At the r2SCAN level, the (001) face of Ni$_{5}$O$_{12}$As$_{2}$ (space group C2/m) (top layer 3 O, then 3 Ni) shows a work function of 7.3 eV.

According to r2SCAN, the (11$\bar{2}$0) face of Al$_{3}$PdRhNiZr$_{3}$ (space group P$\bar{6}$) (top layer Al, then Zr) has a work function of 3.8 eV.

According to r2SCAN, the (101) surface of TiRh4In3 (space group I4/mmm) (ending in half a plane of Rh over In) has a work function of 4.4 eV.

At the r2SCAN level, the (11$\bar{2}$1) face of Cr$_{2}$P (space group P$\bar{6}$2m) (top layer 2 P, then 2 Cr) shows a work function of 4.5 eV.

At the r2SCAN level, the (110) face of TaTiO$_{4}$ (space group Cmmm) (top layer O, then Ti) shows a work function of 4.6 eV.

At the r2SCAN level, the (110) face of beta-W-type InNb$_{3}$ (top layer a half layer of Nb, then In) shows a work function of 4.0 eV.

At the r2SCAN level, the (110) surface of ErFe4Al8 (space group I4/mmm) (ending in 2 Fe over 2 Al) shows a work function of 4.0 eV.

According to r2SCAN, the (001) surface of Zr3Pd4Bi2Sb2 (space group I-42m) (ending in half a plane of ZrBi2 over 2 Pd) has a work function of 4.0 eV.

At the r²SCAN+rVV10 level, the (20$\bar{1}$) face of Zr$_{3}$Te$_{4}$ (space group C2/m) (top layer Te, then Te and Zr) shows a work function of 4.1 eV.

At the r2SCAN level, the (001) face of Al$_{4}$Ca (space group I4/mmm) (top layer a half layer of Ca, then Al) shows a work function of 3.6 eV.

According to r2SCAN, the (0001) face of Ir$_{2}$CaP$_{2}$ (space group P3$_{2}$21) (top layer Ir, then P) has a work function of 4.5 eV.

At the r2SCAN level, the (10$\bar{1}$1) face of RuV$_{3}$Zr$_{2}$ (space group P6$_{3}$/mmc) (top layer Zr, then 2 V) shows a work function of 3.8 eV.